Computed values

| crystal | case | method | remark | initial-state contribution to the O 1s binding energy shift from the average over O atoms in the defect-free film [eV] | initial-state O 1s core-level binding energy shift relative to the same atom in the defect-free structure [eV] |
|---|---|---|---|---|---|
| amorphous InGaZnO4 of low density (5.24 g/cm³) | O atom (bonded to 1 Ga and 2 Zn; 1.76 Å from the defect) at interstitial H (charge +1; as a hydroxyl; nearest metals Ga at 2.4 Å, Ga at 2.5 Å, Zn at 2.9 Å, Zn at 3.1 Å and Ga at 3.2 Å) | r²SCAN | not checked against measurements; a learned potential made the glass; without the cell's charged background, about 0.2 eV higher per unit of positive charge; with the core hole its sign may differ | 0.16 | 0.30 |
| amorphous In-Zn-O with In:Zn = 1:2 | O atom (bonded to 2 In and 2 Zn; 2.89 Å from the defect) at interstitial H (charge -1; as a hydroxyl; nearest metals Zn at 2.5 Å, Zn at 2.5 Å, Zn at 2.7 Å, In at 2.9 Å and Zn at 3.1 Å) | r²SCAN | not checked against measurements; a learned potential made the glass; it may ionize in a larger cell; metals trap two of the electrons, and in HSE06 such forms are almost never as stable as charge +1; includes a lasting rearrangement of the glass; without the cell's charged background, about 0.2 eV higher per unit of positive charge; with the core hole its sign may differ | 0.52 | -0.20 |